DFT results

formula	space group	case	functional	result	expt.
ZrGeO4	Cmmm	-	PBE	electron effective mass 0.37 electron masses	-
CuCl	P63mc	at the lattice parameters of CuBr	PBE0	computed smallest direct gap 2.080 eV	unstrained CuCl (sphalerite, F-43m): band gap 3.4 eV (4.2 K, direct)
Ag3LaBa2O6	P4/mmm	-	SevenNet-l3i5 (machine-learned potential)	lowest optical phonon at the zone centre (negative if imaginary) -100.7 cm⁻¹	-
CsCl-type FeCo	-	-	PBEsol	density of states within about 0.2 eV of the Fermi level 0.732 states/eV per atom; mean Fermi velocity 3.407 10⁵ m/s; spin polarisation near the Fermi level -61.07 %; largest spin moment on one atom 2.709 μB	ordered moment 2.9 μB (for Fe)